* Rb<sub>2</sub>WI<sub>6</sub> (I4/m, #87): r²SCAN+U+rVV10 ΔE<sub>hull</sub> 3 meV/atom, ρ 5.13 g/cc
* LaRhPF (P4/nmm, #129): r2SCAN meta-GGA ΔH<sub>f</sub> -2.36 eV atom⁻¹
* Hf<sub>2</sub>RuRh (Pmma, #51): r2SCAN meta-GGA electronic density of states N(E<sub>F</sub>) with SO coupling 0.71 per eV per atom, E<sub>coh</sub> (SOC) 6.72 eV atom⁻¹
* LaPoI (Pmmn): r²SCAN+rVV10 d<sub>NN</sub>(La–I) 3.19 angstrom, d<sub>NN</sub>(La–Po) 3.26 angstrom
* YMg<sub>3</sub>Rh<sub>4</sub> (P4/mmm, #123): r2SCAN meta-GGA C<sub>abs</sub>/V of a small sphere in water (400–700 nm) 22 μm²/μm³, C<sub>abs</sub>/V of a small sphere in water (700–1350 nm) 6.6 μm²/μm³
* La<sub>5</sub>Zn<sub>4</sub>Ge (P4/mmm, #123): r2SCAN meta-GGA Im ε<sub>inter</sub> at ħω = 3 eV 10, Im ε<sub>inter</sub> at ħω = 5 eV 6.3
* Sr3Ti2VO8 (P-3m1): r²SCAN+U average Bader charge of Sr 1.62 e, average Bader charge of Ti 2.19 e, average Bader charge of V 1.60 e, average Bader charge of O -1.36 e
* La<sub>8</sub>As<sub>3</sub>Te<sub>4</sub>S (R-3m, #166): r²SCAN+rVV10 size of the S NMR quadrupolar coupling C<sub>Q</sub> 0.449 MHz, max. NQR freq. (S) 0.224 MHz